| compound | space group | system | expt. | method | remark | result |
|---|---|---|---|---|---|---|
| Mn2Ga2Ge | P-3m1 | (10-10) slab, 10.6 Å thick film | - | DFT-HSE06 | - | calculated band gap 0.00 eV |
| NbWMo4 | Cmm2 | (010) slab, 11.2 Å thick film | - | PET-OMat-S (machine-learned potential) | - | E_surf 2.76 J/m² |
| K2NaCdF6 | I4/m | - | - | DFT-r2SCAN | - | DOS near E_F (about ±0.4 eV) 0.538 states/eV per atom |
| keithconnite (Pd20Te7) | - | Co atom occupying a Pd lattice site (Co(Pd)) (site 1 of 4), 1/20 substitution | - | DFT-HSE06 | - | DOS near E_F (about ±0.4 eV) 0.323 states/eV per atom; spin polarisation in the vicinity of the Fermi level -1.20 %; cell spin magnetic moment 2.068 Bohr magnetons; largest local spin magnetic moment μ_spin 2.041 Bohr magnetons |
| FePd5 | - | (010)-oriented slab, approx. thickness 11 Å, Pt instead of the outermost Pd | - | WC | - | calculated band gap 0.00 eV |
| chalcopyrite AgGaS2 | I-42d | Cu atom occupying a Ga lattice site (Cu(Ga)), 1/8 substitution | undoped AgGaS2 (chalcopyrite, I-42d): band gap 2.75 eV | DFT-HSE06 | - | calculated widest gap in the density of states around E_F 1.665 eV; calculated energy gap between occupied and unoccupied states 0.000 eV; cell spin magnetic moment 2 Bohr magnetons; largest local spin magnetic moment μ_spin 0.440 Bohr magnetons |
| C15 ZrCr2 | - | Y atom occupying a Zr lattice site (Y(Zr)), 1/8 substitution | - | DFT-r2SCAN | - | lattice parameter a 7.119 Å; average bond length at the dopant site (16 nearest neighbors) 3.009 Å; relative change in volume per atom 1.161 % |
| La4Y2Sn3N2 | Imm2 | - | - | DFT-r2SCAN | - | ⟨d_NN⟩ for Y 2.349 Å |
| U2Co3Si | P63/mmc | - | - | r2SCAN+SOC | - | DOS near E_F (about ±0.4 eV) 1.122 states/eV per atom; largest local spin magnetic moment μ_spin 0.862 Bohr magnetons; magnitude of the largest atomic orbital magnetic moment 0.303 Bohr magnetons |
| MoPt9Cu2 | P4/mmm | neutral Pt-on-Cu antisite, 48-atom cell, from the pure elements | - | DFT-PBEsol | - | formation energy 0.53 eV |
| TiMo6 | Fmmm | (100) slab, 7.8 Å thick film | - | DFT (LDA) | doubtful: it includes the strain energy of another functional's geometry | E_surf 3.61 J/m² |
| Al3B2As5 | Cm | P atom occupying an As lattice site (P(As)) (next to 2 Al and 2 B), 1/25 substitution | - | DFT-PBEsol | doubtful: the cell isn't fully relaxed | ΔE_sub -0.28 eV |
| AgInSeTe | Cc | (010) slab, 8.8 Å thick film | - | WC | - | valence band maximum below the vacuum level 5.24 eV |
| Sc6ZnSe5 | C2/m | neutral Sc vacancy defect (v(Sc)) (site 2 of 2), relative to the pure elements, supercell of 36 atoms | - | DFT-HSE06 | doubtful: it includes the strain energy of another functional's geometry | formation energy 1.53 eV |
| Ca2Pd2Cu | Fdd2 | (100) surface, 9.6 Å film | - | EV93 | - | WF 2.84 eV |
| TaFePt2 | I4/mmm | - | - | r2SCAN+rVV10 | - | DOS near E_F (about ±0.4 eV) 0.464 states/eV per atom; spin polarisation in the vicinity of the Fermi level -46.35 %; largest local spin magnetic moment μ_spin 2.878 Bohr magnetons |